Computed values

4H-CSi, rhenium on the silicon site (ReSi), most stable geometry for each charge state | HSE06 (remark: not checked against measurements) | relaxation volume ΔV_rel of the +1 charge state, Fermi energy at the valence band edge: 6.0 Å3 | relaxation volume for q = +1, EF at the CBM: 6.3 Å3 | ∂E^f/∂ε_biax, (001) plane, tensile ε > 0, q = +1, EF = VBM: -214 meV/% | first derivative of the defect formation energy with respect to tensile strain, [100] uniaxial stress, q = +1, Fermi level pinned at the top of the valence band: -85 meV/%